Calculated properties

[r2SCAN meta-GGA] ScZrRu2 in Fm-3m: ρph(300 K) along the best-conducting direction (r2SCAN, SOC-corrected where applicable) = 4.33 μΩ cm